Calculated properties

Crystal & System & Theory & Remark & Result \\
\hline
spinel Hf$_{3}$N$_{4}$ & neutral hafnium-site vacancy (VHf) (6-fold site), 28-atom host supercell, N-rich regime & GGA-PBE & doubtful: it includes the strain energy of another functional's geometry & defect formation energy 6.86 eV \\
chalcopyrite AlCuSe$_{2}$ & (110) surface, 5.9 Å thick layer & GGA-PBE & - & IP 5.23 eV \\